Computed values

[r2SCAN+rVV10] Lu3BiO4Cl4 (P4mm): volume = 16 Å³/atom